We ran G0W0@ωB97X-D3(BJ)//ωB97X-D3(BJ) on gaseous GaCl2(NMe2) (name: dichloro(dimethylamido)gallium) (remark: not checked against measurements) and found that its binding energy of occupied level 20, counted from the highest, with levels of like energy grouped is 28.3 eV. When gaseous InMe3(thf) (name: trimethyl(tetrahydrofuran)indium) is calculated with G0W0@ωB97X-D3(BJ)//ωB97X-D3(BJ) (remark: not checked against measurements), the binding energy of occupied level 20, counted from the highest, with levels of like energy grouped is 23.0 eV, the binding energy of occupied level 21, counted from the highest, with levels of like energy grouped is 24.4 eV, the binding energy of occupied level 22, counted from the highest, with levels of like energy grouped is 25.4 eV and the binding energy of occupied level 23, counted from the highest, with levels of like energy grouped is 32.7 eV.